ringwoodite (Mg2SiO4) | r²SCAN | magnetic moment per atom 0.0 Bohr magnetons per atom